With HSE06 hybrid DFT, we obtain for C on S's site next to Cl on S's site in 2H-MoS2 (P63/mmc) (2H polytype, at the measured lattice, charge 0, C3v symmetry) a mean C–Mo distance (defect C to 3 Mo neighbours) of 2.015 Å.